Q: What does DFT (r2SCAN) give for InMgLi2 [Fm-3m]?
A: The lattice parameter a is 6.677 angstrom.

Q: What does r²SCAN+rVV10 give for wurtzite ZnO(10-10) with 1.5 H/nm² adsorbed on the bare surface (surface area of 1.34 nm² per cell)?
A: The mean net atomic charge (Bader) of added H with 1 O neighbors is 0.58 e and the r(H-O), average bond length for added H atoms bonded to 1 O is 0.965 angstrom.

Q: What does B2GP-PLYP-D3(BJ)//ωB97X-D3(BJ) give for the gas-phase ion-pair formation e⁻ + Ru(allyl)2(CO) → Ru(allyl)2⁻ + CO⁺ + e⁻ (remark: not checked against measurements)?
A: The thermochemical onset at 0 K is 14.95 eV.

Task: estimate the r²SCAN + transition-state theory with r²SCAN vibrations result for ScSi (scandium monosilicide) [Cmcm] (off-stoichiometric, +0.2 at.% Si) (remark: this method missed its lab check on diffusion in compounds; a lower path may exist).
Answer: -d ln D/d(1/k_BT) at 300 °C, D being the net-transport (not tracer) diffusivity of Si along a 2.13 eV, log10 of the mass-transport (non-tracer) diffusion coefficient of Si along the a axis in cm²/s at 100 °C -34.8, log10 of the mass-transport (non-tracer) diffusion coefficient of Si along the a axis in cm²/s at 300 °C -24.8, log10 of the mass-transport (non-tracer) diffusion coefficient of Si along the a axis in cm²/s at 400 °C -22.0, a-axis diffusion prefactor D_0 for net transport of silicon, not tracer 9e-07 cm²/s and activation volume of the non-tracer, net-transport diffusivity of Si in the [100] direction 1.29 atomic volumes

Q: What does RPBE ΔSCF on r²SCAN+rVV10 geometries give for a Cl atom (bonded to 3 Cu of the surface; one of 2 alike) of reacted GeCl2 (split into Ge (on Cu) and 2 × Cl (on Cu)) on clean Cu(111) surface (at a coverage of 1.14/nm²) (remark: its lab check passed, but had no case like this; other products may be lower)?
A: The binding energy of the Cl 2p3/2 photoemission line (zero at the Fermi level, calibrated using one measured line) is 198.36 eV.

Task: estimate the HISS result for a substitutional S dopant in diamond-cubic germanium (total spin moment of 1 μB in the +1 charge state and 0 μB in the 0 charge state) (remark: it has rearranged away from the named sites).
Answer: ΔQ (+1/0) 7.47 amu^½ Å and ΔR_max between charge states +1 and 0 1.01 angstrom

Q: What does scalar-relativistic CCSD(T) give for the hydrogen–tantalum neutral-atom pair in isolation (b = 0 trajectory on the lowest electronic state found, as a function of relative translational energy) (remark: not checked against measurements)?
A: The minimum internuclear distance at a collision energy of 300 eV is 0.3661 angstrom, the minimum internuclear distance at a collision energy of 1000 eV is 0.2215 angstrom and the minimum internuclear distance at a collision energy of 3000 eV is 0.128 angstrom.

Task: estimate the r²SCAN+rVV10 result for MoCl5 at the β-Si3N4(0001) surface with F and NH densities of 6.0 and 6.0 per nm² (molecular adsorption, coverage 0.67 nm⁻²) (remark: not checked against measurements).
Answer: ΔE_ads (negative means binding) -0.65 eV